Simulation summary

PBEsol+DMFT run on tetragonal Fe3RhCo2 in P4/mmm, tetragonal finished: largest paramagnetic-state d-shell local moment at long times = 2.475 μ_B, largest equal-time local magnetic moment of any d shell = 2.731 μ_B
PBEsol+DMFT run on chalcopyrite CuBSe2 in I-42d, tetragonal, Cr(B) center, 1 in 10 finished: largest paramagnetic-state d-shell local moment at long times = 3.648 μ_B, largest equal-time local magnetic moment of any d shell = 3.830 μ_B
PBEsol+DMFT run on GeTiTe3, sheet finished: largest paramagnetic-state d-shell local moment at long times = 0.560 μ_B, largest equal-time local magnetic moment of any d shell = 1.606 μ_B
PBEsol+DMFT run on Mg14YMn in P-6m2 finished: largest paramagnetic-state d-shell local moment at long times = 3.700 μ_B, largest equal-time local magnetic moment of any d shell = 3.768 μ_B
PBEsol+DMFT run on TaRu3 in P63/mmc finished: largest paramagnetic-state d-shell local moment at long times = 0.134 μ_B, largest equal-time local magnetic moment of any d shell = 1.537 μ_B, quasiparticle mass renormalisation = 1.164
PBEsol+DMFT run on MnCo3Ga2 in P4/mmm finished: largest paramagnetic-state d-shell local moment at long times = 3.258 μ_B, largest equal-time local magnetic moment of any d shell = 3.479 μ_B
PBEsol+DMFT run on tetragonal BaLaMn2S5 in P4/mmm, tetragonal, P(S) center (site 2 of 2), 1 in 20 (remark: not the ground state) finished: largest paramagnetic-state d-shell local moment at long times = 4.091 μ_B, largest equal-time local magnetic moment of any d shell = 4.185 μ_B
PBEsol+DMFT run on hexagonal Ta2N in P-31m, trigonal, Co(Ta) center, 1 in 18 finished: largest paramagnetic-state d-shell local moment at long times = 0.733 μ_B, largest equal-time local magnetic moment of any d shell = 1.577 μ_B
PBEsol+DMFT run on tetragonal NiIn4Ag in P4/mmm, tetragonal finished: largest paramagnetic-state d-shell local moment at long times = 0.045 μ_B, largest equal-time local magnetic moment of any d shell = 0.923 μ_B, quasiparticle mass renormalisation = 1.100
PBEsol+DMFT run on hexagonal Sc2Fe3Si in P6_3/mmc, hexagonal, As(Si) center, 1 in 6 finished: largest paramagnetic-state d-shell local moment at long times = 1.182 μ_B, largest equal-time local magnetic moment of any d shell = 2.074 μ_B
PBEsol+DMFT run on orthorhombic Sc7Co2Se2 in Imm2, orthorhombic finished: largest paramagnetic-state d-shell local moment at long times = 0.099 μ_B, largest equal-time local magnetic moment of any d shell = 1.425 μ_B, quasiparticle mass renormalisation = 1.057
PBEsol+DMFT run on rhombohedral La2Ru3Fe in R-3m, rhombohedral, Ba(La) center, 1 in 8 finished: largest paramagnetic-state d-shell local moment at long times = 2.263 μ_B, largest equal-time local magnetic moment of any d shell = 2.602 μ_B
PBEsol+DMFT run on Sc2NbB6 in P6/mmm finished: largest paramagnetic-state d-shell local moment at long times = 0.017 μ_B, largest equal-time local magnetic moment of any d shell = 1.673 μ_B, quasiparticle mass renormalisation = 1.022
PBEsol+DMFT run on tetragonal ScRuAl5 in P4/mmm, tetragonal, Pt(Ru) center, 1 in 4 finished: largest paramagnetic-state d-shell local moment at long times = 0.057 μ_B, largest equal-time local magnetic moment of any d shell = 1.345 μ_B
PBEsol+DMFT run on monoclinic V3NiO8 in C2, monoclinic finished: largest paramagnetic-state d-shell local moment at long times = 1.866 μ_B, largest equal-time local magnetic moment of any d shell = 1.930 μ_B
PBEsol+DMFT run on rhombohedral CrNbCN in R3m, rhombohedral, Mo(Nb) center, 1 in 7 finished: largest paramagnetic-state d-shell local moment at long times = 1.904 μ_B, largest equal-time local magnetic moment of any d shell = 2.527 μ_B